First-principles data

r2SCAN + SOC gives Ga₂HgSe₂ (space group R3̄m) a Seebeck coefficient at zero doping and 600 K with 1/τ(E) ∝ DOS(E) of -247 μV K⁻¹.
r2SCAN + SOC gives N₂PtS₂ (space group C2/m) a Seebeck coefficient at zero doping and 900 K with 1/τ(E) ∝ DOS(E) of -622 μV K⁻¹.
r2SCAN + SOC gives BiInS2 (space group C2/m) (remark: The undoped crystal's own electrons and holes change the coefficient by 10 μV/K or more up to 10²⁰ per cm³ at 300 K, up to 10²⁰ at 600 K and up to 10²⁰ at 900 K, and the second set's often at heavier doping and lower temperature too. Those values hang on the overlap, and on giving electrons and holes the same relaxation time. r2SCAN can close a real gap. HSE06 gives these bands no gap) a Seebeck coefficient at zero doping and 300 K with 1/τ(E) ∝ DOS(E) of -5 μV K⁻¹.
HSE06 + SOC gives GePtS₃ (space group C2/m) a Seebeck coefficient at zero doping and 900 K with 1/τ(E) ∝ DOS(E) of -1055 μV K⁻¹.
r2SCAN + SOC gives ordered Mg₀.₂Cd₀.₈S (space group R3m) a Seebeck coefficient at zero doping and 900 K with 1/τ(E) ∝ DOS(E) of -1007 μV K⁻¹.
r2SCAN + SOC predicts that BaAgVS4 (space group P21/m) (remark: The undoped crystal's own electrons and holes change the coefficient by 10 μV/K or more up to 10¹⁸ per cm³ at 900 K, and the second set's often at heavier doping and lower temperature too. Those values hang on the gap, and on giving electrons and holes the same relaxation time. r2SCAN usually makes a gap too narrow. HSE06 gives these bands a gap of 1.83 eV) has a Seebeck coefficient at zero doping and 600 K with 1/τ(E) ∝ DOS(E) of 0 μV K⁻¹ and a Seebeck coefficient at zero doping and 900 K with 1/τ(E) ∝ DOS(E) of 56 μV K⁻¹.
HSE06 + SOC predicts that As₃InZn₄ (space group R3̄m) has a Seebeck coefficient at zero doping and 300 K with 1/τ(E) ∝ DOS(E) of -2 μV K⁻¹, a Seebeck coefficient at zero doping and 600 K with 1/τ(E) ∝ DOS(E) of -4 μV K⁻¹ and a Seebeck coefficient at zero doping and 900 K with 1/τ(E) ∝ DOS(E) of -5 μV K⁻¹.
r2SCAN + SOC predicts that BeTe₂Zn (space group Pmn2₁) has a Seebeck coefficient at zero doping and 900 K with 1/τ(E) ∝ DOS(E) of 220 μV K⁻¹.